{"compound": "H-decorated Al_In defect in the near-interface region of a-Al2O3 on bixbyite In2O3(001)", "system": "3.7 Å into the bixbyite In2O3 from interface 1", "method": "r²SCAN", "remark": "one site in one model; shallow levels aren't counted", "stable charge across the gap of bixbyite In2O3 [e]": 1}